DFT results

When D0c Pt₃Al(101) surface (8.9 Å thick) is calculated with DFT (PBEsol), the γ_surf is 1.99 J/m2.

When Cu₂NiSn(100) surface (space group Ama2) (6.5 Å thick) is calculated with MACE-MPA-0 (machine-learned potential), the γ_surf is 0.97 J/m2.

When tin(IV) sulfide(110) surface (space group I4̄2d) (9.5 Å thick) is calculated with r2SCAN+D3(BJ) (remark: doubtful: it includes the strain energy of another functional's geometry), the γ_surf is 0.76 J/m2.

We ran DFT-LDA on ordered In₀.₅Ga₀.₅As(112̄0) surface (space group P3m1) (6.3 Å thick) (remark: doubtful: it includes the strain energy of another functional's geometry) and found that its γ_surf is 0.63 J/m2.

We ran PET-OMat-S (machine-learned potential) on the (100) surface of PdNiGeSi (space group Pmn21) (5.1 Å film) and found that its γ_surf is 1.17 J/m2.

We ran DFT (PBE) on KSbSe₂(001) surface (space group P2/c) (12.5 Å thick) and found that its γ_surf is 0.11 J/m2.

We ran DFT (PBE) on rock-salt titanium mononitride(001) surface (space group Fm3̄m) (8.5 Å thick) and found that its γ_surf is 1.30 J/m2.

When ordered Sc₀.₂₅Al₀.₇₅N(010) surface (space group Cm) (8.0 Å thick) is calculated with PET-OMat-S (machine-learned potential), the γ_surf is 1.71 J/m2.

We ran r2SCAN meta-GGA on the (010) face of hydrophilite (calcium dichloride) (9.7 Å thick) and found that its γ_surf is 0.32 J/m2.

We ran PET-OMat-S (machine-learned potential) on ordered Rb₀.₅Li₀.₅F(001) surface (space group C2/c) (11.6 Å thick) and found that its γ_surf is 0.37 J/m2.

When Ta₂MoCN₂(010) surface (space group Amm2) (4.5 Å thick) is calculated with SevenNet-l3i5 (machine-learned potential), the γ_surf is 2.60 J/m2.

We ran DFT (PBE) on the (010) surface of CdTaVO6 (space group Cm) (5.5 Å film) (remark: doubtful: it includes the strain energy of another functional's geometry) and found that its γ_surf is 0.68 J/m2.

We ran r2SCAN meta-GGA on Mg₂Sn₂As₃(112̄0) surface (space group R3m) (10.1 Å thick) (remark: doubtful: it includes the strain energy of another functional's geometry) and found that its γ_surf is 0.41 J/m2.

When calcium selenite(110) surface (space group Pnma) (5.2 Å thick) is calculated with DFT (PBE), the γ_surf is 0.27 J/m2.

We ran SevenNet-l3i5 (machine-learned potential) on the (110) surface of L10 NiPt (space group P4/mmm) (11.5 Å film) and found that its γ_surf is 1.95 J/m2.

When CrMoCN(112̄0) surface (space group P6̄m2) (6.9 Å thick) is calculated with r2SCAN meta-GGA (remark: doubtful), the γ_surf is 3.01 J/m2.

When Au₃Bi(100) surface (space group Pmmn) (11.6 Å thick) is calculated with MS2 (remark: doubtful: it includes the strain energy of another functional's geometry), the γ_surf is 0.91 J/m2.

Experiment gives Si3N4 (phase not stated) a mean surface energy of 1.8 J/m² (powder, clean, not oxidised). When β-trisilicon tetranitride(0001) surface (5.9 Å thick) is calculated with PBE+D3(BJ) (remark: doubtful: it includes the strain energy of another functional's geometry), the γ_surf is 2.93 J/m2.

When ordered Zr₀.₅Ti₀.₅Si₂(110) surface (space group F222) (4.3 Å thick) is calculated with DFT (PBEsol) (remark: doubtful: it includes the strain energy of another functional's geometry), the γ_surf is 2.02 J/m2.

When ordered In₀.₂Ga₀.₈P(112̄0) surface (space group R3m) (5.9 Å thick) is calculated with MACE-MPA-0 (machine-learned potential), the γ_surf is 0.66 J/m2.

When ordered Ta₀.₅Nb₀.₅P(010) surface (space group Imm2) (10.0 Å thick) is calculated with r2SCAN+SOC (remark: doubtful: it includes the strain energy of another functional's geometry), the γ_surf is 2.84 J/m2.

When the (10-10) surface of Ga2InN3 (space group P-3m1) (5.3 Å film) is calculated with DFT (PBEsol), the γ_surf is 2.06 J/m2.

We ran DFT (PBEsol) on CuAl₃(112̄0) surface (space group R3̄m) (8.5 Å thick) (remark: doubtful: it includes the strain energy of another functional's geometry) and found that its γ_surf is 1.26 J/m2.

We ran MACE-MPA-0 (machine-learned potential) on TiNbGe₂(010) surface (space group Cmmm) (9.4 Å thick) and found that its γ_surf is 0.99 J/m2.

When the (110) surface of WMoSi4 (space group Cmme) (5.9 Å film) is calculated with PET-MAD-S 1.6 (machine-learned potential), the γ_surf is 2.51 J/m2.

When ordered AlP₀.₅As₀.₅(112̄0) surface (space group R3m) (7.9 Å thick) is calculated with PET-OMat-S (machine-learned potential), the γ_surf is 0.76 J/m2.

We ran DFT (PBE) on MgCdZn₂O₄(010) surface (space group Cm) (6.8 Å thick) and found that its γ_surf is 0.85 J/m2.

We ran PET-MAD-S 1.6 (machine-learned potential) on AgAl₅(100) surface (space group C2/m) (21.2 Å thick) and found that its γ_surf is 1.02 J/m2.

When ordered In₀.₅Al₀.₅N(112̄0) surface (space group P3m1) (5.0 Å thick) is calculated with DFT (PBEsol), the γ_surf is 1.67 J/m2.

When Sc₂InN₃(101̄0) surface (space group P3̄m1) (11.1 Å thick) is calculated with DFT (PBEsol), the γ_surf is 2.92 J/m2.

We ran revPBE on the (100) surface of TiWO5 (space group Pmn21) (9.5 Å film) (remark: doubtful: it includes the strain energy of another functional's geometry) and found that its γ_surf is 0.58 J/m2.

We ran r2SCAN meta-GGA on the (100) surface of RuCoGeSi (space group P21) (4.6 Å film) (remark: doubtful: it includes the strain energy of another functional's geometry) and found that its γ_surf is 2.11 J/m2.